the gas-phase dissociative electron attachment e⁻ + SbFCl2 → SbCl2⁻ + F / PBE0-D3(BJ)//ωB97X-D3(BJ) (remark: not checked against measurements; a ground state's spin is unsure) / thermochemical onset at 0 K 2.69 eV
dissociative electron ionisation of isolated Ge(SiH<sub>3</sub>)<sub>4</sub> (products: Ge(SiH<sub>3</sub>)<sub>3</sub>, SiH<sub>3</sub>⁺, 2 e⁻) / B2GP-PLYP-D3(BJ)//ωB97X-D3(BJ) (remark: not checked against measurements) / thermochemical onset at 0 K 11.02 eV
the gas-phase dissociative ionization e⁻ + WO2Br2 → WOBr2⁺ + O + 2 e⁻ / r2SCAN-D4//ωB97X-D3(BJ) (remark: not checked against measurements) / thermochemical onset at 0 K 15.62 eV
reaction Ge<sub>2</sub>H<sub>6</sub>(g) + e⁻ → GeH<sub>2</sub>(GeH<sub>3</sub>)⁺(g) + H(g) + 2e⁻ / B2GP-PLYP-D3(BJ)//ωB97X-D3(BJ) (remark: not checked against measurements) / thermochemical onset at 0 K 10.79 eV
TaI⁻ formation by electron attachment to gas-phase TaOI with loss of a neutral oxygen atom / B2GP-PLYP-D3(BJ)//ωB97X-D3(BJ) (remark: not checked against measurements; a ground state's spin is unsure) / thermochemical onset at 0 K 6.76 eV
the gas-phase dissociative ionization e⁻ + n-C3F7OCH3 → n-C3F7 + OCH3⁺ (rearranged) + 2 e⁻, parent molecule: heptafluoropropyl methyl ether / ωB97M-V//ωB97X-D3(BJ) / thermochemical onset at 0 K 11.43 eV
reaction MoBr<sub>2</sub>(g) + e⁻ → MoBr⁺(g) + Br(g) + 2e⁻ / B2GP-PLYP-D3(BJ)//ωB97X-D3(BJ) (remark: not checked against measurements) / thermochemical onset at 0 K 11.34 eV
dissociative electron ionisation of isolated ReO<sub>2</sub>(NH<sub>2</sub>) (products: ReO<sub>2</sub>, NH<sub>2</sub>⁺, 2 e⁻) / r2SCAN-D4//ωB97X-D3(BJ) (remark: not checked against measurements) / thermochemical onset at 0 K 15.66 eV
the gas-phase dissociative electron attachment e⁻ + Sb(SiH3)2 → Sb(SiH3) + SiH3⁻ / CCSD(T)//ωB97X-D3(BJ) (remark: not checked against measurements) / thermochemical onset at 0 K 0.90 eV
gas-phase dissociative electron attachment e⁻ + InBr3(OMe2) → InBr2(OMe2)⁻ + Br / ωB97M-V//ωB97X-D3(BJ) (remark: not checked against measurements) / thermochemical onset at 0 K 0.49 eV
gas-phase dissociative electron attachment e⁻ + Co(allyl)(CO)3 → Co(CO)3 + allyl⁻ / B2GP-PLYP-D3(BJ)//ωB97X-D3(BJ) (remark: not checked against measurements; the double hybrid and the other functionals disagree; spin-contaminated) / thermochemical onset at 0 K 3.73 eV
OsBr<sub>3</sub>⁻ formation by electron attachment to gas-phase OsBr<sub>4</sub> with loss of a neutral bromine atom / B2GP-PLYP-D3(BJ)//ωB97X-D3(BJ) (remark: not checked against measurements; a ground state's spin is unsure) / thermochemical onset at 0 K -0.16 eV
the gas-phase ion-pair formation e⁻ + WF5(NH2) → WF4(NH2)⁺ + F⁻ + e⁻ / B2GP-PLYP-D3(BJ)//ωB97X-D3(BJ) (remark: not checked against measurements) / thermochemical onset at 0 K 9.49 eV
the gas-phase dissociative ionization e⁻ + MoH2F4 → MoHF4⁺ (rearranged) + H + 2 e⁻ / r2SCAN-D4//ωB97X-D3(BJ) (remark: not checked against measurements; lacks the spin-orbit correction) / thermochemical onset at 0 K 11.30 eV
the gas-phase dissociative ionization e⁻ + NClBr2 → NClBr⁺ + Br + 2 e⁻ / CCSD(T)//ωB97X-D3(BJ) (remark: not checked against measurements) / thermochemical onset at 0 K 10.86 eV
gas-phase dissociative electron attachment e⁻ + Si(OH)3(OEt) → Si(OH)3⁻ + OEt / ωB97M-V//ωB97X-D3(BJ) (remark: not checked against measurements; a structure keeps a stray imaginary mode) / thermochemical onset at 0 K 3.87 eV
the gas-phase dissociative ionization e⁻ + Rh(C2H4)(CO) → Rh(C2H4)⁺ + CO + 2 e⁻ / PBE0-D3(BJ)//ωB97X-D3(BJ) (remark: not checked against measurements) / thermochemical onset at 0 K 8.97 eV
the gas-phase dissociative electron attachment e⁻ + Si(vinyl)Cl3 → SiCl3⁻ + C2H3 / PBE0-D3(BJ)//ωB97X-D3(BJ) (remark: not checked against measurements) / thermochemical onset at 0 K 1.34 eV
gas-phase dissociative ionization e⁻ + BMe2Cl → BMeCl⁺ + CH3 + 2 e⁻ / r2SCAN-D4//ωB97X-D3(BJ) (remark: not checked against measurements) / thermochemical onset at 0 K 10.92 eV
gas-phase ion-pair formation e⁻ + Si(OMe) → Si⁻ + OCH3⁺ (rearranged) + e⁻ / B2GP-PLYP-D3(BJ)//ωB97X-D3(BJ) (remark: not checked against measurements) / thermochemical onset at 0 K 10.46 eV
gas-phase dissociative electron attachment e⁻ + MoMeF2 → MoMeF⁻ + F / r2SCAN-D4//ωB97X-D3(BJ) (remark: not checked against measurements; a ground state's spin is unsure) / thermochemical onset at 0 K 4.57 eV
the gas-phase dissociative electron attachment e⁻ + NHSiMe3 → (CH3)2SiNH + CH3⁻, parent molecule: trimethylsilylaminyl radical / B2GP-PLYP-D3(BJ)//ωB97X-D3(BJ) (remark: not checked against measurements) / thermochemical onset at 0 K 1.75 eV
electron-impact dissociative attachment of MoHCl<sub>2</sub> gas forming MoHCl and Cl⁻ / r2SCAN-D4//ωB97X-D3(BJ) (remark: not checked against measurements) / thermochemical onset at 0 K 0.44 eV
the gas-phase dissociative ionization e⁻ + Zn(allyl)Me → Zn(allyl)⁺ + CH3 + 2 e⁻ / B2GP-PLYP-D3(BJ)//ωB97X-D3(BJ) (remark: not checked against measurements) / thermochemical onset at 0 K 9.85 eV
dissociative electron capture by TeH yielding Te⁻ + H in the gas phase / B2GP-PLYP-D3(BJ)//ωB97X-D3(BJ) (remark: not checked against measurements) / thermochemical onset at 0 K 0.81 eV
gas-phase DEA reaction RuF₃ + e⁻ → RuF₂⁻ + F / CCSD(T)//ωB97X-D3(BJ) (remark: not checked against measurements) / thermochemical onset at 0 K 1.10 eV
reaction AsOI<sub>2</sub>(g) + e⁻ → AsI<sub>2</sub>⁺(g) + O(g) + 2e⁻ / r2SCAN-D4//ωB97X-D3(BJ) (remark: not checked against measurements) / thermochemical onset at 0 K 11.68 eV
reaction TiHF(g) + e⁻ → TiF⁺(g) + H(g) + 2e⁻ / ωB97M-V//ωB97X-D3(BJ) (remark: not checked against measurements) / thermochemical onset at 0 K 9.68 eV
PdCl + Cl⁺ + 2e⁻ channel in the electron ionization of gas-phase PdCl<sub>2</sub> / r2SCAN-D4//ωB97X-D3(BJ) (remark: not checked against measurements) / thermochemical onset at 0 K 15.76 eV
gas-phase DEA pathway from MoCl<sub>5</sub>(NH<sub>2</sub>) to the fragment anion NH<sub>2</sub>⁻ and its neutral counterpart MoCl<sub>5</sub> / B2GP-PLYP-D3(BJ)//ωB97X-D3(BJ) (remark: not checked against measurements) / thermochemical onset at 0 K 1.09 eV
ion-pair production in the gas phase (e + AlHCl → AlH⁺ + Cl⁻ + e) / B2GP-PLYP-D3(BJ)//ωB97X-D3(BJ) (remark: not checked against measurements) / thermochemical onset at 0 K 8.25 eV
reaction SiCl<sub>2</sub>(OSiH<sub>3</sub>)(g) + e⁻ → SiCl(OSiH<sub>3</sub>)⁺(g) + Cl(g) + 2e⁻ / PBE0-D3(BJ)//ωB97X-D3(BJ) (remark: not checked against measurements) / thermochemical onset at 0 K 11.87 eV